Simulation summary

We ran r²SCAN on Zn on In's site near the interface of amorphous HfO2 on amorphous In2O3 (3.1 Å into the amorphous In2O3 from interface 1) (remark: one site in one model; a metastable level in HSE06; the glass itself may hold the carrier; includes a wider rearrangement of the stack; the same calculation in HSE06 missed its lab check) and found that its transition level above valence band of amorphous In2O3 (0/-1) is 0.54 eV.